DFT results

Q: What does r²SCAN give for ordered Si1.5Sn0.5C (space group #8)?
A: The average nearest-neighbor distance around C (CN = 4) is 1.930 Å.